Computed values

When tetragonal Cu<sub>5</sub>Mo (1 1 0) in P4/mmm, No. 123 (7.2 Å thick) is calculated with HSE12s (remark: doubtful: it includes the strain energy of another functional's geometry), the surface formation energy is 1.59 J/m2.
When the (101) surface of Ti4RhCo in P4/mmm (11.4 Å film) is calculated with DFT-PBEsol (remark: doubtful: the cell isn't fully relaxed), the surface formation energy is 2.45 J/m2.
When monoclinic I<sub>4</sub>In<sub>2</sub>Sr (1 0 0) in C2/m, No. 12 (12.2 Å thick) is calculated with DFT-PBEsol, the surface formation energy is 0.06 J/m2.
We ran DFT-PBEsol on orthorhombic Pb<sub>2</sub>S<sub>3</sub>Sn (0 1 0) in Pmmn, No. 59 (12.4 Å thick) and found that its surface formation energy is 0.35 J/m2.
We ran EAM (force field) on tetragonal Al<sub>2</sub>Co<sub>3</sub>Ti<sub>5</sub> (1 1 0) in P4/mmm, No. 123 (4.0 Å thick) and found that its surface formation energy is 1.49 J/m2.
When orthorhombic Mo<sub>3</sub>Nb<sub>2</sub>Ta (0 1 0) in Amm2, No. 38 (9.6 Å thick) is calculated with PET-OMAD-S (machine-learned potential), the surface formation energy is 3.16 J/m2.
We ran DFT (r2SCAN) on rhombohedral Al<sub>4</sub>Co<sub>2</sub>Ni (11-20) in R3m, No. 160 (6.8 Å thick) and found that its surface formation energy is 1.71 J/m2.
We ran DFT-PBEsol on the (10-10) surface of Mg3Ir2CuIn3 in P-62m (19.8 Å film) and found that its surface formation energy is 1.39 J/m2.